First-principles data

r2SCAN gives Li2Ni4In2C (No. 123) a magnetic moment per atom of 0.00 μ_B/atom.
r2SCAN gives Ta2ReRu (No. 225) a magnetic moment per atom of 0.00 μ_B/atom.
r2SCAN+U gives spinel LiCrGeO4 (No. 74) a magnetic moment per atom of 0.00 μ_B/atom.
r2SCAN predicts that Na3Sr2IrO6 (C2/m) has a magnetic moment per atom of 0.00 μ_B/atom.
r2SCAN+U predicts that FeF3 (I4/mmm) has a magnetic moment per atom of 0.00 μ_B/atom.
r2SCAN+rVV10 gives Rb2NiVS4 (Fddd) a magnetic moment per atom of 0.00 μ_B/atom.
r2SCAN+rVV10 gives BaSrI3 (P3m1) a magnetic moment per atom of 0.00 μ_B/atom.
r2SCAN+U predicts that Be2CrF7 (No. 166) has a magnetic moment per atom of 0.00 μ_B/atom.
PBE predicts that TaPt2 (No. 63) has a magnetic moment per atom of 0.00 μ_B/atom.
r2SCAN predicts that Ti3N4 (No. 221) has a magnetic moment per atom of 0.11 μ_B/atom.
r2SCAN+U gives MnSbO2F (Cc) a magnetic moment per atom of 0.00 μ_B/atom.
r2SCAN+rVV10 gives Ag2BaGeS4 (No. 121) a magnetic moment per atom of 0.00 μ_B/atom.